Simulation summary

crystal & symmetry & system & theory & remark & result \\
\hline
ordered LiTa$_{0.5}$Nb$_{0.5}$O$_3$ & C2 & +2% [001] uniaxial strain & PBE0@PBE & - & calculated lowest direct band-gap energy E$_{dir}$ 6.675 eV \\
PdIrAl$_4$ & P4/mmm & - & PET-OMat-S (machine-learned potential) & - & formation enthalpy -0.6 eV per atom \\
BaCaZr2O6 & Imm2 & +3% shear strain between [001] and [010] & HSE06@PBE & - & calculated band gap 5.6 eV \\
Ge3N4 & P31c & +2% uniaxial strain along [0001] & PET-OMat-S+D3(BJ) (machine-learned potential) & - & energy difference ΔE with respect to the unstrained lattice 4.077 meV atom⁻¹; stress along the uniaxial loading direction (positive for tension) 5.252 GPa \\
FeIr3Sn4 & R3 & - & DFT (PBEsol) & not the ground state & magnetic moment per atom 0.2 μB/atom \\
AlCu & P-6m2 & (0001) biaxial strain, ε = +2.4% & PBEsol+D3(BJ)-ATM & - & D(E) averaged from about 0.2 eV below to about 0.2 eV above E$_F$ 0.255 states/eV per atom; energy difference ΔE with respect to the unstrained lattice 9.941 meV atom⁻¹; avg. in-plane stress (+ = tension) 4.888 GPa \\
Rb$_2$Cr$_4$O$_7$ & Cm & - & r2SCAN meta-GGA & - & maximum atom-resolved spin moment 3.040 μB \\
PbTiO3 & Amm2 & -2% biaxial strain in the (001) plane & PBE+SOC & - & calculated band gap 2.1 eV \\
Ti4CN & I-4m2 & +0.5% biaxial strain in the (001) plane & rSCAN & - & volume per atom 13 Å^3/atom \\
KCuNbN$_2$ & P-4m2 & (100) biaxial strain, ε = +1.6% & DFT (PBE) & - & calculated band gap 0.0 eV \\
AsTaSe4 & - & sheet & r2SCAN meta-GGA & doubtful & electron affinity χ 5.3 eV \\
PbAl$_2$ZrO$_6$ & I-42m & - & SevenNet-l3i5 (machine-learned potential) & - & volume per atom 11 Å^3/atom \\